First-principles data

Compound & System & Functional & Remark & Binding energy (positive if bound) relative to interstitial H 5.4 Å into the amorphous Al2O3 (Fermi level at the VBM of orthorhombic Hf0.5Zr0.5O2) [eV] \\
\hline
an O vacancy with added H near the interface of orthorhombic Hf0.5Zr0.5O2(100) on amorphous Al2O3 & 0.7 Å into the amorphous Al2O3 from interface 1 & r2SCAN & one site in one model; a lower structure may be missing; the passivant doesn't stay bonded at the defect; its depth differs with its charge; not checked against measurements & -0.57 \\